Simulation summary

low-cristobalite SiO2(101) (single-silanol coverage: 4.9 nm⁻²), band of the bend of OH bonded to Si (4 modes per cell) at the reacting site after the step O-H* + SiMe3Cl → O-SiMe2Cl* + CH4, slab model with a cell area of 1.6 nm² by GGA-PBEsol (remark: not checked against measurements; the product may have lower forms; rough, from few k-points) → in-plane IR intensity per cell (x + y) 270 km/mol
Si(100)-(2×1), with one H on each dimer atom, band of the rock of CH3 bonded to Si (mixed with the antisymmetric Si-C stretch of CH3 bonded to Si; the 3rd highest in wavenumber of 3 such; 3 modes per cell) at the reacting site after the step Si-H* + SiMe3(NMe2) → Si-SiMe3* + HNMe2, 1.2 nm² cell by GGA-PBEsol (remark: not checked against measurements; the product may have lower forms) → IIR per cell (E ⊥ surface) 0.1 km/mol
a-Si3N4 surface model with NH2 and NH terminations (areal densities of 4.3 and 4.3 nm⁻², respectively), band of the scissor of NH2 bonded to Si (5 modes per cell), slab model with a cell area of 1.2 nm² by GGA-PBEsol (remark: not checked against measurements; one small patch, and a learned potential made the glass; rough, from few k-points) → in-plane IR intensity per cell (x + y) 110 km/mol